Crystal & Case & Functional & Remark & Result \\
\hline
a-InGaO (In:Ga = 2:1) & O atom (bonded to 2 In and 1 Ga at 1.91 to 2.14 Å), defect-free, quenched sample 7 & r2SCAN & such values missed their lab check; a learned potential made the glass & nuclear quadrupole coupling constant C_Q of ¹⁷O 4.85 MHz; asymmetry parameter η of the electric field gradient tensor 0.45 \\
a-InGaO (In:Ga = 3:1) & O atom (bonded to 3 In and 1 Ga; 2.92 Å from the defect) at an O vacancy (charge +2; the missing O was bonded to 3 In and 1 Ga; nearest metals In at 2.1 Å, Ga at 2.4 Å, In at 2.5 Å, In at 2.7 Å and Ga at 3.3 Å) & r2SCAN & such values missed their lab check; a learned potential made the glass & nuclear quadrupole coupling constant C_Q of ¹⁷O 1.88 MHz; asymmetry parameter η of the electric field gradient tensor 0.46 \\
amorphous In-Ga oxide (In:Ga = 1:2) & O atom (bonded to 1 In and 1 Ga at 1.77 to 2.01 Å), defect-free, quenched sample 4 & HSE06 on r2SCAN geometries & such values missed their lab check; a learned potential made the glass & nuclear quadrupole coupling constant C_Q of ¹⁷O -6.54 MHz \\
amorphous indium gallium zinc oxide with an atomic ratio of In:Ga:Zn = 1:3:6 & O atom (bonded to 2 Ga and 2 Zn; 2.96 Å from the defect) at interstitial H (charge +1; as a hydroxyl; nearest metals Zn at 2.3 Å, Zn at 2.4 Å, Zn at 2.5 Å, Zn at 2.6 Å and In at 2.8 Å) & r2SCAN & such values missed their lab check; a learned potential made the glass; includes a lasting rearrangement of the glass & nuclear quadrupole coupling constant C_Q of ¹⁷O -2.21 MHz; asymmetry parameter η of the electric field gradient tensor 0.54 \\
a-GaZnO (Ga:Zn = 2:1) & O atom (bonded to 1 Ga and 2 Zn; 2.17 Å from the defect) at an O vacancy holding one H (charge +1; as H on metal; the missing O was bonded to 2 Ga and 1 Zn; nearest metals Ga at 2.1 Å, Zn at 2.4 Å, Ga at 2.5 Å, Ga at 2.6 Å and Zn at 3.2 Å) & LAK on r2SCAN geometries & such values missed their lab check; a learned potential made the glass & nuclear quadrupole coupling constant C_Q of ¹⁷O 5.82 MHz \\
amorphous In-Ga-Zn oxide (In:Ga:Zn = 3:1:2) & O atom (bonded to 2 In and 2 Zn; 3.16 Å from the defect) at interstitial H (charge +1; as a hydroxyl; nearest metals Zn at 2.5 Å, In at 2.5 Å, In at 2.8 Å, In at 2.9 Å and Ga at 2.9 Å) & LAK on r2SCAN geometries & such values missed their lab check; a learned potential made the glass & nuclear quadrupole coupling constant C_Q of ¹⁷O -2.74 MHz \\
amorphous indium gallium zinc oxide with an atomic ratio of In:Ga:Zn = 1:4:1 & O atom (bonded to 3 Ga; 3.29 Å from the defect) at interstitial H (charge +1; as a hydroxyl; nearest metals Ga at 2.5 Å, Ga at 2.5 Å, Ga at 2.8 Å, Ga at 2.8 Å and In at 3.0 Å) & LAK on r2SCAN geometries & such values missed their lab check; a learned potential made the glass & nuclear quadrupole coupling constant C_Q of ¹⁷O 5.00 MHz \\
amorphous In-Ga-Zn oxide (In:Ga:Zn = 2:1:3) & O atom (bonded to 1 In, 1 Ga and 2 Zn; 2.36 Å from the defect) at an O vacancy holding two H (charge +2; as one H on metal and a hydroxyl; the missing O was bonded to 3 In and 1 Zn; nearest metals In at 2.1 Å, In at 2.1 Å, Zn at 2.5 Å, In at 2.6 Å and Zn at 3.2 Å) & LAK on r2SCAN geometries & such values missed their lab check; a learned potential made the glass & nuclear quadrupole coupling constant C_Q of ¹⁷O 2.17 MHz \\